First-principles data

HfNiAl (space group P-62m)
functional: r2SCAN meta-GGA
length of lattice vector a: 6.828 Å
c-axis lattice parameter: 3.422 Å

Mo2Re2S5Te3 (space group Pm)
functional: r²SCAN+D3(BJ)
average bond length from Te to its 3 closest atoms: 2.733 Å